Computed values

compound & case & functional & remark & E_TS relative to the separated reactants [eV] & ΔE‡ (from the adsorbed state) [eV] \\
\hline
W native oxide, modeled as a-WO3 with 4.1 OH/nm² & reaction O-[C5H13O2Si]* + Hf(NMe2)4 → O-Hf(NMe2)3* + [C5H13O2Si]NMe2 (Hf(NMe2)4 = tetrakis(dimethylamido)hafnium) at a full inhibitor layer of trimethoxy(propyl)silane (bound by Si(nPr)(OMe)3 + H* → SiC5H13O2* + CH4O; 2.0 per nm²), less one molecule per cell,, 1.46 nm² supercell & rev-vdW-DF2//r²SCAN+rVV10 & not checked against measurements; from a constrained structure, not a true saddle; one patch of a glass that a learned potential made & 0.54 & 1.55 \\
OH-terminated amorphous TiO2 (4.1 OH nm⁻²) & reaction HfCl4 → HfCl4* (between the inhibitors) at a full inhibitor layer of trimethoxy(propyl)silane (bound by Si(nPr)(OMe)3 + H* → SiC5H13O2* + CH4O; 2.0 per nm²), 1.46 nm² supercell & HSE06-D3(BJ)//r²SCAN+rVV10 & not checked against measurements; one patch of a glass that a learned potential made; the top may be a constrained point on the way into the layer & -0.64 & 0.84 \\